Co (P6_3/mmc), interstitial He atom at a basal edge dislocation with b = 1/3⟨11-20⟩, b = 1/3⟨11-20⟩, line direction ⟨1-100⟩, slip plane (0001), one defect per 8.7 Å of dislocation line by RPBE -> nearest-neighbor distance of He in the bulk 1.72 Å, Löwdin charge of He in the bulk 0.12 e, Hirshfeld moment on the He atom in the bulk crystal 0.01 μB